Q: What does collision-limit rate theory on CCSD(T)//ωB97X-D3(BJ) give for vapor-phase SiCl₂ insertion into a bond of YCl₃ producing Y(SiCl₃)Cl₂ (remark: the same calculation in ωB97M-V missed its lab check on rates; no saddle was found, and the real rate may be far lower; a species has a lower isomer; may be far slower at low pressure; the bond is only partly broken in the product)?
A: The upper limit to log₁₀ k at 100 °C (high-pressure limit, k in cm³ molecule⁻¹ s⁻¹) is -9.6, the upper limit to log₁₀ k at 200 °C (high-pressure limit, k in cm³ molecule⁻¹ s⁻¹) is -9.5, the upper limit to log₁₀ k at 300 °C (high-pressure limit, k in cm³ molecule⁻¹ s⁻¹) is -9.5 and the upper limit to log₁₀ k at 400 °C (high-pressure limit, k in cm³ molecule⁻¹ s⁻¹) is -9.5.

Q: What does collision theory for hard spheres 5 Å across give for the gas-phase oxidative addition TaHCp2 + HCl → TaH2Cp2Cl (remark: not checked against measurements; no saddle was found, and the real rate may be far lower; needs a change of spin, so may be far slower; may be far slower at low pressure)?
A: The upper bound on log10(k_∞/cm³ molecule⁻¹ s⁻¹) on the singlet surface at 100 °C is -9.4, the upper bound on log10(k_∞/cm³ molecule⁻¹ s⁻¹) on the singlet surface at 200 °C is -9.4, the upper bound on log10(k_∞/cm³ molecule⁻¹ s⁻¹) on the singlet surface at 300 °C is -9.3 and the upper bound on log10(k_∞/cm³ molecule⁻¹ s⁻¹) on the singlet surface at 400 °C is -9.3.

Task: estimate the collision-limit rate theory on r2SCAN-D4//ωB97X-D3(BJ) result for the reaction of ScCl₃ with CH₃SH to form Sc(CH₃S)Cl₂ and HCl in the gas phase (remark: the same calculation in ωB97M-V missed its lab check on rates; no saddle was found, and the real rate may be far lower).
Answer: upper limit to log₁₀ k at 100 °C (high-pressure limit, k in cm³ molecule⁻¹ s⁻¹) -19.6, upper limit to log₁₀ k at 200 °C (high-pressure limit, k in cm³ molecule⁻¹ s⁻¹) -17.5, upper limit to log₁₀ k at 300 °C (high-pressure limit, k in cm³ molecule⁻¹ s⁻¹) -16.1 and upper limit to log₁₀ k at 400 °C (high-pressure limit, k in cm³ molecule⁻¹ s⁻¹) -15.2

Q: What does collision theory for hard spheres 5 Å across give for the gas-phase insertion SnCl2 + GeH2 → Sn(GeH2Cl)Cl (remark: not checked against measurements; no saddle was found, and the real rate may be far lower; may be far slower at low pressure)?
A: The upper limit to log₁₀ k at 100 °C (high-pressure limit, k in cm³ molecule⁻¹ s⁻¹) is -9.5, the upper limit to log₁₀ k at 200 °C (high-pressure limit, k in cm³ molecule⁻¹ s⁻¹) is -9.5, the upper limit to log₁₀ k at 300 °C (high-pressure limit, k in cm³ molecule⁻¹ s⁻¹) is -9.4 and the upper limit to log₁₀ k at 400 °C (high-pressure limit, k in cm³ molecule⁻¹ s⁻¹) is -9.4.

Q: What does collision-limit rate theory on PW6B95-D3(BJ)//ωB97X-D3(BJ) give for the homogeneous gas reaction in which Hf(CH₃)F₃ and Al(CH₃)₃ swap ligands to yield Hf(CH₃)₂F₂ and Al(CH₃)₂F (remark: not checked against measurements; no saddle was found, and the real rate may be far lower; the pair may be trapped as a complex)?
A: The upper limit to log₁₀ k at 100 °C (high-pressure limit, k in cm³ molecule⁻¹ s⁻¹) is -11.8, the upper limit to log₁₀ k at 200 °C (high-pressure limit, k in cm³ molecule⁻¹ s⁻¹) is -11.1, the upper limit to log₁₀ k at 300 °C (high-pressure limit, k in cm³ molecule⁻¹ s⁻¹) is -10.7 and the upper limit to log₁₀ k at 400 °C (high-pressure limit, k in cm³ molecule⁻¹ s⁻¹) is -10.3.

Q: What does collision-limit rate theory on PW6B95-D3(BJ)//ωB97X-D3(BJ) give for the gas-phase ligand substitution of RuCl₂(CO)₃ with SiH₃N(CH₃)₂, giving Ru(N(CH₃)₂)Cl(CO)₃ and releasing SiH₃Cl (remark: not checked against measurements; no saddle was found, and the real rate may be far lower; the pair may be trapped as a complex)?
A: The upper limit to log₁₀ k at 100 °C (high-pressure limit, k in cm³ molecule⁻¹ s⁻¹) is -10.6, the upper limit to log₁₀ k at 200 °C (high-pressure limit, k in cm³ molecule⁻¹ s⁻¹) is -10.6, the upper limit to log₁₀ k at 300 °C (high-pressure limit, k in cm³ molecule⁻¹ s⁻¹) is -10.6 and the upper limit to log₁₀ k at 400 °C (high-pressure limit, k in cm³ molecule⁻¹ s⁻¹) is -10.6.

Q: What does collision-limit rate theory on r2SCAN-D4//ωB97X-D3(BJ) give for the gas-phase protolysis Co(acac)2 + CH3CH(CH3)OH → Co(CH3CH(CH3)O)(acac) + Hacac (Hacac: acetylacetone (enol), acac: acetylacetonate) (remark: the same calculation in ωB97M-V missed its lab check on rates; no saddle was found, and the real rate may be far lower)?
A: The upper limit to log₁₀ k at 100 °C (high-pressure limit, k in cm³ molecule⁻¹ s⁻¹) is -22.8, the upper limit to log₁₀ k at 200 °C (high-pressure limit, k in cm³ molecule⁻¹ s⁻¹) is -19.6, the upper limit to log₁₀ k at 300 °C (high-pressure limit, k in cm³ molecule⁻¹ s⁻¹) is -17.6 and the upper limit to log₁₀ k at 400 °C (high-pressure limit, k in cm³ molecule⁻¹ s⁻¹) is -16.1.

Q: What does collision-limit rate theory on ωB97M-V//ωB97X-D3(BJ) give for the gas-phase protolysis Nb(CH3O)3F2 + CH3OH → Nb(CH3O)4F + HF (remark: this method missed its lab check on rates; no saddle was found, and the real rate may be far lower; a second search found a slower path, over a saddle)?
A: The upper limit to log₁₀ k at 100 °C (high-pressure limit, k in cm³ molecule⁻¹ s⁻¹) is -14.4, the upper limit to log₁₀ k at 200 °C (high-pressure limit, k in cm³ molecule⁻¹ s⁻¹) is -13.5, the upper limit to log₁₀ k at 300 °C (high-pressure limit, k in cm³ molecule⁻¹ s⁻¹) is -12.9 and the upper limit to log₁₀ k at 400 °C (high-pressure limit, k in cm³ molecule⁻¹ s⁻¹) is -12.5.